First-principles data

an O vacancy near the interface of amorphous HfO2 on amorphous In3GaZn2O8, 0.4 Å into the amorphous HfO2 from interface 1, at a site bonded to 2 Hf + 1 In + 1 Zn | r2SCAN (remark: one site in one model; one charge is only metastable; includes a wider rearrangement of the stack; not converged with the cell's size; a lower structure may be missing; the same calculation in HSE06 missed its lab check) | transition level above valence band of amorphous In3GaZn2O8 (+2/+1): 1.55 eV | transition level above valence band of amorphous In3GaZn2O8 (+2/0): 1.22 eV